Calculated properties

Formula & Symmetry & Case & Functional & Result \\
\hline
Th3P4-type Np3As4 & - & point defect Sb_As, site fraction 1/16 & AM05 & density of states N(E) averaged over approximately E_F ± 0.4 eV 2.591 states/eV per atom; spin polarization ratio near the Fermi energy 86.59 %; total spin magnetic moment of the cell 36.81 μB; largest atomic spin magnetic moment 3.168 μB \\
In3Rh2Sc3(10-10) slab & P-62m & 19.2-Å-thick slab & PET-OMAD-S (machine-learned potential) & γ_surf 1.56 J/m² \\
HfRhAs & Pnma & Si substituting for As, 1 in 8 & r²SCAN & a-axis length 6.561 Å; length of lattice vector b 3.895 Å; cell length c 7.566 Å; mean dopant–neighbour distance over the 9 closest atoms 2.613 Å; relative change in volume per atom -0.393 % \\
B2 TlLi(110) slab & - & 7.2-Å-thick slab & r²SCAN & density of states N(E) averaged over approximately E_F ± 0.2 eV 0.433 states/eV per atom \\
Be2SrN2(101) slab & I4/mcm & 8.9-Å-thick slab & LDA & computed bandgap 1.60 eV \\
Al8P7As & Amm2 & point defect Pb_Al (site 6 of 6), site fraction 1/16 & PET-OMat-S+D3(BJ) (machine-learned potential) & substitution energy 2.13 eV \\
Pt3RuY4 & P4/mmm & point defect Va_Pt⁰ (site 1 of 2), 32-atom supercell, referenced to the pure elements & GGA-PBEsol & ΔE_f 2.12 eV \\
ZnNiTi4(110) slab & P4/mmm & 8.4-Å-thick slab & HSE & density of states N(E) averaged over approximately E_F ± 0.2 eV 0.479 states/eV per atom; spin polarization ratio near the Fermi energy 1.58 %; largest atomic spin magnetic moment 1.276 μB \\